Calculated properties

amorphous GaZnO_x (Ga/Zn = 5/1), O atom (bonded to 3 Ga; 3.79 Å from the defect) at an O vacancy holding one H (charge +1; as H on metal; the missing O was bonded to 3 Ga; nearest metals Ga at 1.8 Å, Ga at 1.8 Å, Ga at 2.0 Å, Zn at 2.9 Å and Ga at 3.0 Å)
functional: LAK on r²SCAN geometries
remark: such values missed their lab check; a learned potential made the glass
¹⁷O NMR quadrupolar coupling parameter C_Q: 5.22 MHz

zinc-blende GeSi, silicon-site gold, ordered-alloy cell, N↑ − N↓ equivalent to 2 μB with defect charge +1 and 1 μB with defect charge 0
functional: HSE06 hybrid DFT
remark: the spin is unsure
trap level E<sub>t</sub> − E<sub>v</sub> (1+/0): 0.17 eV
trap depth E<sub>c</sub> − E<sub>t</sub> (1+/0): 0.92 eV

Cu in place of an interfacial Sc atom in the Al<sub>3</sub>Sc(111)/Ti(0001) coincidence cell, one solute per 0.87 nm² of interface, lattice-matched at 1:4 surface cells with a 0° twist, mismatch strain of -1.6% and -1.6% taken up by Ti
functional: r2SCAN meta-GGA
remark: this method missed its lab check; an idealized interface, with no sites tried inside the Ti; the conductor would break within itself first
change in ideal work of separation per segregant atom, Rice-Wang thermodynamic model, segregant on the Al<sub>3</sub>Sc fracture surface (negative if embrittling): 0.69 eV
W<sub>sep</sub>(segregated) − W<sub>sep</sub>(clean) per unit area, solute on the Al<sub>3</sub>Sc fracture surface: 0.13 J/m²

suspended 6-cation-layer-thick TiO<sub>2</sub> membrane cut parallel to the (101) plane of anatase (I41/amd), 2x1 cell, bare film, Zn-doped at 1 Ti sites with 1 O vacancy, cell area 39 Å², dopants in the 2nd cation layer
functional: LDA on r²SCAN+rVV10 geometries
remark: the same calculation in r2SCAN+rVV10 missed its lab check
E<sub>seg</sub>, energy with the dopant at the segregated site minus that with it at the film center: -0.148 eV per Zn

a regular Si-Si bond with added N near the interface of SiO2 on Si(001), 0.2 Å into the amorphous SiO2 from interface 2
functional: TASK
remark: one site in one model; shallow levels aren't counted; the defect moves or rebonds away from this site; its rebonding leaves an atom further out short of a bond
q(E<sub>F</sub> = E<sub>VBM</sub>), Si: 1 e
stable charge q with the Fermi energy at the bottom of the Si conduction band: -1 e

cubic O<sub>3</sub>Y<sub>2</sub> in Ia-3, yttrium-site germanium paired with yttrium-site germanium, charge -1, spin 1/2, on the Y site with 6 O at a mean 2.28 Å and the Y site with 6 O at a mean 2.28 Å, about C1 symmetry, nucleus: Ge with 3 O at 1.92 to 2.03 Å, part of the defect, 3.73 Å from the atom with the most spin
functional: r²SCAN on HSE06 geometries
remark: this charge is never the stable one
C<sub>Q</sub>(⁷³Ge): 61.2 MHz
net spin within the atom's Voronoi cell: 0.001 electrons

InGaZnO4 (R3m) with Ge on 11.1% of the Zn sites (1.4×10²¹ cm⁻³), crystal with Ga and Zn in separate layers, periodic array of neutral dopants, at the undoped r2SCAN lattice, a competing form, site symmetry 1
functional: r2SCAN meta-GGA
remark: not checked against measurements
energy relative to the preferred form with site symmetry m: 0.32 eV
mean NN distance d<sub>NN</sub> of Ge: 2.097 Å
smallest first-neighbour distance around germanium: 1.966 Å
largest first-shell Ge–neighbor separation: 2.488 Å
displacement of the Ge atom from its ideal lattice site: 0.15 Å

wurtzite CdSe, interstitial lithium atom
functional: HSE06 hybrid DFT
nearest-neighbour Li–Se distance, charge state +1: 2.66 Å